Formula & System & Theory & Remark & Ordinary weak-field Hall coefficient at 295 K (negative if electron-like) [×10⁻¹⁰ m³/C] \\
\hline
skutterudite NiSb$_{3}$ & r2SCAN-optimized geometry & r2SCAN+SOC + Boltzmann transport with a constant mean free path & the same calculation in r2SCAN missed its lab check & -7.80 \\